We ran r²SCAN on a single layer of Ga₂S₃ adopting an α-In₂Se₃-type lattice (εxx = εyy = -2%, geometry optimized from a polar structure, bottom metal CN = 4, top metal CN = 6) (remark: not checked against measurements) and found that its VBM relative to the vacuum level above is -7.016 eV and its CBM vs. vacuum (top surface) is -4.892 eV.
We ran HSE06 on r2SCAN+rVV10 geometries on a bilayer of α-In2Se3 (fourfold side up) on α-In2Se3 (fourfold side down) in AbBcA BaCcB stacking (under a vertical pressure of 2 GPa, sites lettered from the bottom, anions in capitals) (remark: not checked against measurements; a layer's own planes slip at some shifts, so it may keep its form only by symmetry) and found that its energy of the top of the valence band measured from the vacuum level on the upper side, at 0.42 of the distance from Γ to K is -5.338 eV, its fraction of the VBM probability density in layer 1 from the bottom is 51 %, its fraction of the VBM probability density in layer 2 from the bottom is 49 %, its conduction band minimum at Γ relative to the top vacuum level is -4.113 eV, its layer-projected weight of the conduction band minimum (CBM) on layer 1 from the bottom is 49 % and its layer-projected weight of the conduction band minimum (CBM) on layer 2 from the bottom is 51 %.